First-principles data

According to HSE06-D3(BJ)//r2SCAN+rVV10, the reaction GaI2* + F* → Ga vacancy + GaFI2(g) at a top Ga atom (originally bonded to 5 F) on fivefold-coordinated site on GaF₃(01-12) (in-plane supercell area: 2.01 nm2) (remark: not checked against measurements; a state may be metastable) has an etch product desorption energy of 3.33 eV.
According to rev-vdW-DF2//r2SCAN+rVV10, the reaction Mg(acnac)* + Cl* → Mg vacancy + MgCl(acnac)(g) (acnac = 4-iminopent-2-en-2-olate) at a top Mg atom (originally bonded to 5 Cl) on MgCl₂(10-14) (in-plane supercell area: 1.56 nm2) (remark: not checked against measurements) has an etch product desorption energy of 2.55 eV.
According to ωB97M-V//r2SCAN+rVV10, the reaction Al(Me2amd)* + 2 F* → Al vacancy + AlF2(Me2amd)(g) (Me2amd = N,N'-dimethylacetamidinate) at a top Al atom (originally bonded to 5 F) on (11-20) surface of α-AlF₃ (in-plane supercell area: 1.39 nm2) (remark: not checked against measurements) has an etch product desorption energy of 4.62 eV.
At the r2SCAN+rVV10 level, the reaction AlBr2* + F* → Al vacancy + AlFBr2(g) at a top Al atom (originally bonded to 4 F and 2 O) on amorphous AlOF (surface: rebuilt, cell area: 1.39 nm²) (remark: not checked against measurements; a state may be metastable; one site of one small amorphous model) shows an etch product desorption energy of 5.27 eV.
According to RPBE//r2SCAN+rVV10, the reaction Hf(Me2amd)2* + 2 F* → Hf vacancy + HfF2(Me2amd)2(g) (Me2amd = N,N'-dimethylacetamidinate) at a top Hf atom (originally bonded to 5 F and 1 O) on a-HfO₂ with 6.7 F/nm² (in-plane supercell area: 1.19 nm2) (remark: not checked against measurements; a state may be metastable; crowded by its periodic images; one patch of a glass that a learned potential made; the surface is metastable, as it has a lower form) has an etch product desorption energy of 0.76 eV.
At the r2SCAN+rVV10 level, the reaction In(C2H5)2* + F* → In vacancy + InF(C2H5)2(g) at a top In atom (originally bonded to 6 F) on InF3(01-12) (1.17 nm² cell) (remark: not checked against measurements; a state may be metastable) shows an etch product desorption energy of 2.77 eV.
According to ωB97M-V//r2SCAN+rVV10, the reaction Al(OCH3)2* + F* → Al vacancy + AlF(OCH3)2(g) at a top Al atom (originally bonded to 3 O and 3 F) on fluorinated alpha-Al₂O₃(0001), 15.3 F/nm² (in-plane supercell area: 1.37 nm2) (remark: not checked against measurements; a state may be metastable) has an etch product desorption energy of 5.34 eV.
At the ωB97M-V//r2SCAN+rVV10 level, the reaction Ti(acac)* + 3 F* → Ti vacancy + TiF3(acac)(g) at a top Ti atom (originally bonded to 4 O and 2 F) on fluorinated anatase TiO2(101), with 10.3 F per nm² (1.16 nm² cell) (remark: not checked against measurements) shows an etch product desorption energy of 3.74 eV.
At the RPBE//r2SCAN+rVV10 level, the reaction Co(HCOO)* + Cl* → Co vacancy + CoCl(HCOO)(g) at a top Co atom (originally bonded to 5 Cl) on CoCl₂(10-14) (in-plane supercell area: 1.49 nm2) (remark: not checked against measurements) shows an etch product desorption energy of 0.74 eV.
At the RPBE//r2SCAN+rVV10 level, the reaction Zr(hfac)* + 3 F* → Zr vacancy + ZrF3(hfac)(g) at a top Zr atom (originally bonded to 6 F) on (100) face of β-ZrF₄ (in-plane supercell area: 1.54 nm2) (remark: not checked against measurements) shows an etch product desorption energy of 0.27 eV.
According to RPBE//r2SCAN+rVV10, the reaction Ga(Me2amd)3* + 3 H* (on O) → Ga vacancy holding 3 H + Ga(Me2amd)3(g) (Me2amd = N,N'-dimethylacetamidinate) at a top Ga atom (originally bonded to 3 O) on pristine β-Ga₂O₃(010) (in-plane supercell area: 1.37 nm2) (remark: not checked against measurements; a state may be metastable; crowded by its periodic images; the surface is metastable, as it has a lower form) has an etch product desorption energy of 0.78 eV.
According to HSE06-D3(BJ)//r2SCAN+rVV10, the reaction La(HCOO)3* → La vacancy + La(HCOO)3(g) at a top La atom (originally bonded to 9 F) on LaF3(0001) (1.33 nm² cell) (remark: not checked against measurements) has an etch product desorption energy of 5.98 eV.